Calculated properties

LAK on r²SCAN geometries run on MgZnO2 (Pmc2₁) with 6.25% Nb substitution for Zn (1.3×10²¹ cm⁻³), ordered alloy, neutral dopants in a periodic supercell, undoped r2SCAN lattice parameters, without SOC (remark: not checked against measurements) finished: Fermi level above the conduction band edge = 1.033 eV